{"compound": "TiCoGe", "space_group": "P-62m, #189", "system": "-2.4% uniaxial strain along [11-20]", "method": "DFT-PBEsol", "remark": "without LO-TO splitting", "highest-frequency Γ mode without LO–TO splitting [cm-1]": 330}
{"compound": "ScInSe₂", "space_group": "R3m, #160", "method": "SevenNet-l3i5 (machine-learned potential)", "wavenumber of the lowest-lying optical phonon at the Brillouin zone centre (negative if imaginary) [cm-1]": 17.64}
{"compound": "LiNi2P2", "space_group": "I4/mmm", "method": "optB88-vdW", "D(E) averaged from about 0.2 eV below to about 0.2 eV above E_F [states/eV per atom]": 0.530}
{"compound": "Ga3AlPAs3", "space_group": "Amm2", "system": "+0.75% biaxial strain in the (001) plane", "method": "PET-OMAD-S+D3(BJ) (machine-learned potential)", "strain-induced change in total energy [meV/atom]": 0.768, "mean in-plane normal stress in the tension-positive convention [GPa]": 0.761}
{"compound": "Ba₂CaSe₃", "space_group": "P-3m1, #164", "method": "SevenNet-l3i5 (machine-learned potential)", "mean atomic volume [Å³/atom]": 34}
{"compound": "BeCu2Cl4", "space_group": "I-42m", "system": "at 16 GPa", "method": "DFT-HSE06", "remark": "without LO-TO splitting", "highest-frequency Γ mode without LO–TO splitting [cm-1]": 640}
{"compound": "Ga3Al3As2Sb4", "space_group": "P3m1", "method": "PET-MAD-S 1.6 (machine-learned potential)", "elastic stiffness constant C44 [GPa]": 25.72, "ν_H": 0.259, "empirically estimated Vickers hardness [GPa]": 4.682, "longitudinal sound speed in the polycrystalline material [km s⁻¹]": 4.497, "polycrystalline shear wave velocity [km s⁻¹]": 2.564, "Debye temperature derived from elastic moduli [K]": 282.1}
{"compound": "InHgBi₂Sb₂", "space_group": "Pm, #6", "method": "DFT (LDA)", "D(E) averaged from about 0.2 eV below to about 0.2 eV above E_F [states/eV per atom]": 0.502}
{"compound": "ordered In₀.₄Al₀.₆P₀.₂As₀.₈", "space_group": "I-4m2, #119", "method": "DFT-r2SCAN", "mean atomic volume [Å³/atom]": 24}
{"compound": "PdF₃", "space_group": "R-3c, #167", "method": "DFT-PBEsol", "wavenumber of the lowest-lying optical phonon at the Brillouin zone centre (negative if imaginary) [cm-1]": 110.7}
{"compound": "In₂S₂Se", "space_group": "Immm, #71", "method": "optB88-vdW", "remark": "doubtful: the gap is so narrow that the bands may be inverted", "directionally averaged hole effective mass (harmonic mean) [m₀]": 1.019}
{"compound": "La2AgIn3", "space_group": "Cm", "method": "SevenNet-l3i5 (machine-learned potential)", "bulk modulus B_0 [GPa]": 47}